We ran HSE06 on r2SCAN geometries on MgZnO₂(Pmc21):Si_Mg 12.5%, 2.6×10²¹ cm⁻³ (ordered alloy, neutral dopants in a periodic supercell, undoped r2SCAN lattice parameters, without SOC) (remark: this method missed its lab check) and found that its optical (conductivity) effective mass of electrons in the a direction (undoped host, RBA, same carrier density) is 0.700 mₑ, its optical effective mass along b of the undoped host in the rigid-band approximation at the same electron concentration is 0.746 mₑ and its optical effective mass along the c axis (undoped host, rigid bands, same electron concentration) is 0.678 mₑ.
We ran HSE06 on r2SCAN geometries on MgZnO₂(Pmc21):Sb_Mg 6.25%, 1.3×10²¹ cm⁻³ (ordered alloy, neutral dopant supercell, cell not relaxed after doping (undoped r2SCAN lattice), m site, no spin-orbit) (remark: this method missed its lab check; another form is close in energy, and other methods may prefer it) and found that its optical (conductivity) effective mass of electrons in the a direction (undoped host, RBA, same carrier density) is 0.480 mₑ, its optical effective mass along b of the undoped host in the rigid-band approximation at the same electron concentration is 0.496 mₑ and its optical effective mass along the c axis (undoped host, rigid bands, same electron concentration) is 0.488 mₑ.
We ran LAK on r2SCAN geometries on MgZnO2 (Pmc21) with Al on 3.12% of the Mg sites (6.6×10²⁰ cm⁻³) (ordered alloy, periodic array of neutral dopants, at the undoped r2SCAN lattice, no spin-orbit coupling) (remark: the same calculation in HSE06 missed its lab check) and found that its optical (conductivity) effective mass of electrons in the a direction (undoped host, RBA, same carrier density) is 0.432 mₑ, its optical effective mass along b of the undoped host in the rigid-band approximation at the same electron concentration is 0.449 mₑ and its optical effective mass along the c axis (undoped host, rigid bands, same electron concentration) is 0.442 mₑ.
When MgZnO2 (Pmc21) with F on 1.56% of the O sites (6.6×10²⁰ cm⁻³) (ordered alloy, periodic array of neutral dopants, site beside 2 Mg and 2 Zn, at the undoped r2SCAN lattice, site symmetry m, no spin-orbit coupling) is calculated with r2SCAN meta-GGA (remark: the same calculation in HSE06 missed its lab check; another form is close in energy, and other methods may prefer it), the optical (conductivity) effective mass of electrons in the a direction (undoped host, RBA, same carrier density) is 0.429 mₑ, the optical effective mass along b of the undoped host in the rigid-band approximation at the same electron concentration is 0.448 mₑ and the optical effective mass along the c axis (undoped host, rigid bands, same electron concentration) is 0.439 mₑ.